SbSe [P$\bar{3}$m1, no. 164], (0001) surface / r2SCAN+rVV10 / surface energy σ 0.16 J/m^2
ScMgCo4B4 [P4/mmm], (001) surface, no spin / DFT-r2SCAN / surface energy σ 1.62 J/m^2
Ga$_2$GeS$_6$Sn [Fdd2, no. 43], (001) surface / r2SCAN+rVV10 (remark: may be polar) / surface energy σ 0.42 J/m^2
GeN$_3$Sc$_4$ [P6$_3$/mmc, no. 194], (10$\bar{1}$1) surface / r2SCAN+rVV10 / surface energy σ 1.92 J/m^2